Computed values

Formula; Space group; System; Theory; Remark; Isotropic ⁷³Ge hyperfine constant [MHz]; Uniaxial part (A∥ − A_iso)/2 of the Ge-73 hyperfine tensor [MHz]
alpha-quartz germanium dioxide; P3_121; germanium-site vacancy, charge -1, spin 1/2, about C1 symmetry, nucleus: Ge with 4 O at 1.74 to 1.77 Å, 1.77 Å from the atom with the most spin; PBEsol on HSE06 geometries; "this charge is never the stable one; another electronic state than HSE06's; the isotropic part lacks core polarization"; 25.1; 0.11
zinc-blende Si0.5Ge0.5; F-43m; silicon-site vacancy neighboring hydrogen in an interstitial position, an ordered alloy, charge 0, spin 1/2, about Cs symmetry, nucleus: Ge with 4 Si at 2.40 to 2.41 Å, 3.96 Å from the atom with the most spin, mean of 2 alike; r2SCAN on HSE06 geometries; the isotropic part lacks core polarization; -11.7; -2.32
diamond-cubic Ge; Fd-3m; vacancy of Ge next to a vacancy of Ge, at the measured lattice, charge -3, spin 1/2, about C1 symmetry, nucleus: Ge with 4 Ge at 2.46 to 2.52 Å, 5.63 Å from the atom with the most spin; PBEsol on HSE06 geometries; "probably depends on the cell's size; sensitive to the k-mesh; rough, as it's sensitive to the k-mesh; the isotropic part lacks core polarization"; -12.7; -0.76
beta-silicon nitride; P6_3/m; germanium atom occupying a silicon lattice site neighboring an oxygen atom occupying a nitrogen lattice site, charge 0, spin 1/2, on the N site with 3 Si at a mean 1.73 Å, about Cs symmetry, nucleus: Ge with 3 N at 1.84 to 1.86 Å, part of the defect and with the most spin; HSE; "this charge is never the stable one; the isotropic part lacks core polarization"; -512; -22.5